C on O's site with added H near the interface of amorphous Al2O3 on β-Ga2O3(-201), 0.8 Å into the β-Ga2O3 from interface 1 / r²SCAN (remark: one site in one model; not checked against measurements) / binding energy (positive if bound) relative to interstitial H 4.3 Å into the β-Ga2O3 (Fermi level at the CBM of β-Ga2O3): 2.16 eV